orthorhombic Al$_2$BAs$_3$ [Imm2], neutral As-site vacancy (next to 1 B), 30-atom cell, from the pure elements | r2SCAN | formation energy 3.7 eV